First-principles data

According to HSE06, the F$_{O}$–N$_{O}$ center in θ-Al$_2$O$_3$ (charge +1, spin 1/2, on the O site with 3 Al at a mean 1.83 Å and the O site with 3 Al at a mean 1.79 Å, about C1 symmetry, nucleus: Al with 4 O at 1.86 to 1.99 Å and 1 N at 1.88 Å, 1.88 Å from the atom with the most spin) (remark: the sign means little, as η is near 1) has a ²⁷Al quadrupolar coupling constant of -12.0 MHz and an EFG asymmetry parameter η of 0.96.

According to DD-PBE0 on HSE06 geometries, the C$_{N}$–Hf$_{Al}$ center in AlN (charge -1, spin 1/2, about Cs symmetry, nucleus: Al with 1 C at 1.90 Å and 3 N at 1.90 to 1.91 Å, 3.22 Å from the atom with the most spin) has a ²⁷Al quadrupolar coupling constant of -7.27 MHz and a ∫(ρ↑ − ρ↓) dV over the atom's Voronoi cell of 0.006 electrons.